Simulation summary

According to hybrid DFT (HSE06), C on O's site next to F on O's site in monoclinic ZrO2 (space group P21/c) (charge 0, spin 1/2, on the O site with 4 Zr at a mean 2.21 Å and the O site with 3 Zr at a mean 2.09 Å, about C1 symmetry, nucleus: C with 4 Zr at 2.20 to 2.27 Å, part of the defect and with the most spin) (remark: this charge is never the stable one) has a smallest-magnitude principal value of the ¹³C hyperfine tensor of -37.1 MHz, a principal ¹³C hyperfine coupling constant of intermediate magnitude of -37.3 MHz, a ¹³C hyperfine tensor eigenvalue with the largest absolute value of 135 MHz and a core spin-polarisation contribution to the ¹³C Fermi contact term of -67.1 MHz.

According to hybrid DFT (HSE06), Ni at an interstitial site paired with a substitutional Se atom in diamond cubic silicon (space group Fd-3m) (net spin 1 μB at charge +1 and 0 μB at charge 0) (remark: such values missed their lab check) has a relaxation energy in charge state +1, from the equilibrium geometry of charge state 0 of 0.05 eV, a Huang–Rhys factor S for relaxation in charge state +1 from the geometry of charge state 0 of 3.3, an effective phonon energy ħΩ in charge state +1, along the +1/0 configuration coordinate of 16 meV, a relaxation energy in charge state 0, from the equilibrium geometry of charge state +1 of 0.04 eV, a Huang–Rhys factor S for relaxation in charge state 0 from the geometry of charge state +1 of 3.5 and an effective phonon energy ħΩ in charge state 0, along the +1/0 configuration coordinate of 12 meV.

According to r2SCAN with half a core hole, an O atom (neighbours Zn at 1.98 Å (which has 6 O), Zn at 2.00 Å (4 O), In at 2.17 Å (5 O), In at 2.18 Å (6 O)) in a-InGaZnO4 model prepared by cooling at 270 K/ps (defect-free, quenched sample 7, 1 eV broadening, energy scale calibrated to ZnO's measured peak) (remark: such values missed their lab check; a learned potential made the glass) has an oxygen K-edge photoabsorption onset (defined by σ reaching 0.25 Mb) of 531.84 eV, a normalized first moment of the O K-edge XAS spectrum over 528–548 eV of 538.68 eV, an O K-edge XAS peak position (1st of 2 peaks) of 536.8 eV and a hν at the 2nd of 2 O K-edge absorption maxima of 545.3 eV.

At the HSE06-D3(BJ)//r2SCAN+rVV10 level, the etch reaction CoF2(s) + 2 Hacac(g) → Co(acac)2(g) + 2 HF(g) of bulk solid phase of CoF2 (space group P42/mnm) (remark: only r2SCAN+rVV10 has a lab check's verdict; another spin state is close in energy) shows a net reaction energy per atom removed of 1.48 eV.

At the hybrid DFT (HSE06) level, H at an interstitial site paired with a P-on-Si substitution in zirconium silicate (space group I41/amd) (charge -1, spin 1/2, about C1 symmetry, nucleus: Zr with 8 O at 2.20 to 2.36 Å, with the most spin) (remark: hardly checked against measurements for such a metal; this charge is never the stable one; much of the isotropic part may be the PAW potential's error; the isotropic part is numerically unsure by about 3 MHz; the orbital term is left out, and may be large; the isotropic part lacks core polarization) shows a smallest-magnitude principal value of the ⁹¹Zr hyperfine tensor of 129 MHz, an intermediate-magnitude principal value of the ⁹¹Zr hyperfine tensor of 140 MHz and a largest-magnitude principal value of the ⁹¹Zr hyperfine tensor of 216 MHz.

At the r2SCAN + a Boltzmann size-effect model level, Ni3Sn4 (space group C2/m) ((100) top surface, current in that plane and perpendicular to [010], single crystal with fully diffuse surfaces) (remark: not checked against measurements; its bulk resistivity comes from a calculation that missed its lab check) shows a line resistivity at 295 K (5 nm CD, aspect ratio 1) of 33.8 μΩ cm, a line resistivity at 295 K (10 nm CD, aspect ratio 1) of 24.4 μΩ cm and a line resistivity at 295 K (20 nm CD, aspect ratio 1) of 19.4 μΩ cm.

According to RPBE + transition-state theory with a kT/h prefactor, near-interface Si dangling bond (back bonds: 2 Si, 1 O) in HfSiO4 on Si(001) (0.7 Å into the Si from interface 1, the upper (001) face of Si against HfSiO4, total charge 0, reaction: Si• + HF → Si-F + H) (remark: one path at one site in one model; the released atom ends up bonded, not free; not checked against measurements) has a common logarithm of the forward rate coefficient in s⁻¹, with zero-point correction, at 125 °C of 4.5, a common logarithm of the forward rate coefficient in s⁻¹, with zero-point correction, at 400 °C of 8.2, a common logarithm of the zero-point-corrected back-reaction rate in s⁻¹ at 125 °C of -5.5 and a common logarithm of the zero-point-corrected back-reaction rate in s⁻¹ at 400 °C of 2.2.

According to DFT (PBEsol), non-polar orthorhombic (Pbcn) Hf0.75Zr0.25O2 with Al on 6.25% of the cation sites and compensating vacancies on 1.56% of the O sites (stress-free, one quasi-random Hf23Zr7Al2O63 cell) (remark: not checked against measurements) has a shortest lattice parameter of the pseudocubic cell of 4.920 angstrom, an intermediate pseudocubic lattice parameter of 5.161 angstrom and a pseudocubic long-axis length of 5.634 angstrom.